[DFT-PBE] tin platinum telluride SnPt₂Te₆ (space group P3̄m1), neutral Sn_Pt defect, relative to the pure elements, supercell of 36 atoms: defect formation energy = 1.04 eV
[DFT-PBE] InBPSb (space group R3m), neutral V_B defect, relative to the pure elements, supercell of 28 atoms: defect formation energy = 0.52 eV
[DFT-PBE] hafnium tin oxide HfSn₃O₈ (space group Pmmm), neutral V_Sn defect (site 1 of 3), relative to the pure elements, supercell of 24 atoms: defect formation energy = 11.70 eV
[DFT-PBEsol] Pt₇Au intermetallic (space group Fm3̄m), neutral V_Pt defect (next to 12 Pt), 32-atom supercell, Au-rich conditions: defect formation energy = 1.49 eV
[DFT (LDA)] WMo₃Se₆Te₂ (space group P3m1), neutral Te_Se defect (site 3 of 6), relative to the pure elements, supercell of 36 atoms (remark: doubtful: it includes the strain energy of another functional's geometry): defect formation energy = 0.63 eV
[PET-OMAD-S (machine-learned potential)] Sn₄Ge₇Si (space group P3m1), neutral V_Sn defect (site 3 of 4), relative to the pure elements, supercell of 36 atoms: defect formation energy = 2.03 eV
[DFT-PBE] ordered Mg₀.₇₅Zn₀.₂₅O (space group Cmmm), neutral V_Zn defect, relative to the pure elements, supercell of 32 atoms (remark: doubtful: it includes the strain energy of another functional's geometry): defect formation energy = 5.38 eV
[DFT-PBE] Au₆Cu intermetallic (space group R3̄m), neutral Au_Cu defect, 28-atom supercell, Cu-rich conditions: defect formation energy = 0.04 eV
[rev-vdW-DF2] graphite (C) (space group P6₃/mmc), neutral Hᵢ defect, relative to the pure elements, supercell of 36 atoms: defect formation energy = 1.55 eV
[DFT (LDA)] In₆PAs₅ (space group P1), neutral P_As defect (site 1 of 5), relative to the pure elements, supercell of 24 atoms (remark: doubtful: it includes the strain energy of another functional's geometry): defect formation energy = 0.12 eV
[PBE+D3(BJ)] 1T-TiS₂, neutral Tiᵢ defect, 27-atom supercell at +1.5% equibiaxial strain parallel to (0001), S-rich growth conditions: defect formation energy = 1.12 eV
[PET-OMat-S (machine-learned potential)] wurtzite CdS (space group P6₃mc), neutral V_S defect, 36-atom supercell, S-rich conditions: defect formation energy = 2.76 eV
[DFT-PBE] 2H-CuInO₂, neutral V_O defect, relative to the pure elements, supercell of 32 atoms: defect formation energy = 3.69 eV
[DFT-PBEsol] Ge2Si (space group P3m1), neutral Si vacancy (site 2 of 2), under +4.5% of biaxial strain in the (0001) plane ({111} on the underlying cubic axes), 24-atom cell, Ge-rich: defect formation energy = 2.43 eV
[DFT (LDA)] SnBiSbTe₄ (space group R3m), neutral Bi_Sb defect, relative to the pure elements, supercell of 28 atoms (remark: doubtful: it includes the strain energy of another functional's geometry): defect formation energy = -0.31 eV
[DFT (LDA)] beta-Si₃N₄ (space group P6₃/m), neutral Oᵢ defect, 28-atom supercell, Si-rich conditions (remark: doubtful: it includes the strain energy of another functional's geometry): defect formation energy = 1.62 eV